## Ag(001) on AlF3(01−12)
r2SCAN+rVV10 results
remark: this method failed a lab check: a work of adhesion's change between two substrates
interfacial cleavage energy: 0.36 J m-2
adhesion work (no more than twice the surface energy of the metal): 0.36 J m-2
contact angle: 136 °

## Cu(111) on Ni2B(112)
r2SCAN+rVV10 results
interfacial cleavage energy: 3.61 J m-2
adhesion work (no more than twice the surface energy of the metal): 3.61 J m-2
contact angle: 19 °
interface spacing: 1.26 Å

## Ce(001) on Ti2N(101)
r2SCAN+rVV10 results
interfacial cleavage energy: 2.98 J m-2
adhesion work (no more than twice the surface energy of the metal): 2.92 J m-2
contact angle: 0 °
interface spacing: 1.90 Å

## TiAl(101) on MgB2(10−11) (aluminium diboride structure)
r2SCAN+rVV10 results
remark: this method failed its lab check
interfacial cleavage energy: 3.31 J m-2
adhesion work (no more than twice the surface energy of the metal): 3.31 J m-2
contact angle: 52 °

## Cr(110) on HfSiO4(100)
r2SCAN+rVV10 results
remark: this method failed a lab check: a work of adhesion's change between two substrates
interfacial cleavage energy: 1.41 J m-2
adhesion work (no more than twice the surface energy of the metal): 1.41 J m-2
contact angle: 123 °

## ScPt(110) deposited on RuGe(110)
r2SCAN+rVV10 results
remark: this method failed a lab check: work of separation
work of separation (WoS): 3.39 J m-2

## TiW(110) [bcc (110)] deposited on KErTe2(10-14)
r2SCAN+rVV10 results
remark: this method failed a lab check: work of separation
work of separation (WoS): 1.50 J m-2

## Mo(111) deposited on SrGeTeO6(11-22)
r2SCAN+rVV10 results
remark: this method failed a lab check: work of separation
work of separation (WoS): 3.09 J m-2

## Fddd TiSi2(010) on P63/mmc GaSe(0001)
r2SCAN+rVV10 results
remark: this method failed a lab check: work of separation
work of separation (WoS): 0.32 J m-2

## P63/mmc Ta4AlC3(0001) on I-42d CuInSe2(110)
r2SCAN+rVV10 results
remark: this method failed a lab check: work of separation
work of separation (WoS): 2.56 J m-2

## Nb3Sn(100) deposited on LaMg(100)
r2SCAN+rVV10 results
work of separation (WoS): 2.47 J m-2
shortest interfacial contact distance: 2.64 Å
interfacial contact potential: 1.17 eV

## Fm-3m NdTe(100) on Fm-3m ZrC(100)
r2SCAN+rVV10 results
work of separation (WoS): 1.08 J m-2
shortest interfacial contact distance: 2.54 Å
interfacial contact potential: -0.93 eV

## P63/mmc Ru(0001) on Fm-3m PaN(111)
r2SCAN+rVV10 results
work of separation (WoS): 5.10 J m-2
shortest interfacial contact distance: 2.51 Å
interfacial contact potential: 1.96 eV

## TeO2(110) deposited on AgGaS2(101)
r2SCAN+rVV10 results
work of separation (WoS): 0.58 J m-2
shortest interfacial contact distance: 1.89 Å
dipole potential step across the interface: -0.96 eV

## ScAlN2(010) [wurtzite (10-10)] deposited on BaHI(001)
r2SCAN+rVV10 results
work of separation (WoS): 0.40 J m-2
shortest interfacial contact distance: 3.18 Å
dipole potential step across the interface: 0.03 eV

## Pm-3m VRh3(111) on I41/amd NbBO4(110)
r2SCAN+rVV10 results
remark: this method failed a lab check: work of separation
work of separation (WoS): 2.29 J m-2

## Si(100) deposited on Sr2Ta2O7(010)
r2SCAN+rVV10 results
work of separation (WoS): 0.94 J m-2
shortest interfacial contact distance: 1.72 Å
dipole potential step across the interface: 1.72 eV

## Ca2Al2O5(010) deposited on LiB3O5(100)
r2SCAN+rVV10 results
work of separation (WoS): 1.90 J m-2
shortest interfacial contact distance: 1.43 Å
dipole potential step across the interface: -0.34 eV

## BaNb4O6(001) deposited on ScSe(100)
r2SCAN+rVV10 results
work of separation (WoS): 1.60 J m-2
shortest interfacial contact distance: 2.11 Å
interfacial contact potential: 0.44 eV

## BaNb2O6(021) deposited on Ga2AsP(001) [zincblende (100)]
r2SCAN+rVV10 results
work of separation (WoS): 0.61 J m-2
shortest interfacial contact distance: 1.94 Å
dipole potential step across the interface: -2.08 eV

## TiC(100) deposited on NdHg(100)
r2SCAN+rVV10 results
work of separation (WoS): 2.21 J m-2
shortest interfacial contact distance: 2.52 Å
interfacial contact potential: 1.40 eV

## R-3m NiBr2(0001) on F-43m BeTe(110)
r2SCAN+rVV10 results
work of separation (WoS): 0.18 J m-2
shortest interfacial contact distance: 3.82 Å
dipole potential step across the interface: 0.04 eV

## Li2Te(110) deposited on NdRhO3(001)
r2SCAN+rVV10 results
work of separation (WoS): 1.34 J m-2
shortest interfacial contact distance: 1.80 Å
dipole potential step across the interface: -0.14 eV

## hexagonal NbN(10-10) deposited on NiMnSb(100)
r2SCAN+rVV10 results
work of separation (WoS): 2.60 J m-2
shortest interfacial contact distance: 2.03 Å
interfacial contact potential: 1.63 eV